According to r²SCAN, the N_Ge–Si_Ge complex in diamond-cubic Ge (at the measured lattice, charge +1, atom: Ge with 1 N at 2.18 Å and 3 Ge at 2.50 to 2.52 Å, 2.2 Å from the defect) has a ground-state Bader charge of Ge of 0.34 e.